When GaTi3N4 (space group R3m) is calculated with r2SCAN, the formation energy per atom is -1.4 eV per atom.
When CuPt<sub>3</sub>CrS<sub>5</sub> (space group P1) is calculated with r²SCAN+rVV10, the average volume per atom is 18 Å³/atom.
We ran r2SCAN on Ti8MnPd3In4 (space group P4/mmm) and found that its average volume per atom is 17 Å³/atom.
When Sr2TiF6 (space group Cmcm) is calculated with r²SCAN+U (remark: the magnetic order is undecided), the net spin moment is 0.2 Bohr magnetons per atom.
When Ba<sub>2</sub>MnAuTe<sub>2</sub>F<sub>3</sub> (space group Cm) is calculated with r²SCAN+rVV10, the formation energy per atom is -2.4 eV per atom.
We ran r²SCAN+U on Na<sub>2</sub>WTcO<sub>6</sub> (space group P2<sub>1</sub>/c) and found that its E<sub>hull</sub> (compound itself excluded from the hull) is 13 meV/atom.
When NbFeCoGa (space group F-43m) (double counting: fixed, bands: r2scan, kelvin: 600) is calculated with r²SCAN+DMFT at 600 K with a fixed double counting, paramagnetic, the DMFT gap in the paramagnetic phase is 0.0 eV, the maximum persistent local moment μ<sub>loc</sub> (one Cartesian component, paramagnetic DMFT) is 0.65 μB and the highest DMFT-calculated instantaneous local moment along the quantization axis is 1.78 μB.
When Mn<sub>3</sub>Pd (space group Pm-3n) is calculated with r2SCAN, the max. atomic moment is 3.74 μB, the saturation magnetisation μ_0M_s is 0.00 T, the Fermi-level spin polarization magnitude is 0.00 % and the magnetic energy difference ΔE = E<sub>other</sub> − E<sub>FM</sub> (lowest-energy other order) is -308 meV per magnetic atom.
When Cu<sub>3</sub>WO<sub>5</sub> (space group Pm) is calculated with r²SCAN+U, the ρ<sub>calc</sub> is 6.53 g/cc and the E<sub>hull</sub> (compound itself excluded from the hull) is 49 meV/atom.
When Sc<sub>4</sub>Si<sub>3</sub> (space group P-31m) is calculated with r2SCAN, the ρ<sub>calc</sub> is 3.29 g/cc, the E<sub>hull</sub> (compound itself excluded from the hull) is 103 meV/atom, the cohesion energy is 5.03 eV per atom and the density of states at the Fermi energy is 0.51 per eV per atom.
We ran r²SCANh on BaHfSe3 (space group Pnma) (anion: Se) and found that its energy change on hydrolysis to give H<sub>2</sub>Se is -0.71 eV per H₂O.
When BiBO<sub>3</sub> (bismuth orthoborate) (space group R3m) is calculated with r²SCAN+rVV10, the net spin moment is 0.0 Bohr magnetons per atom.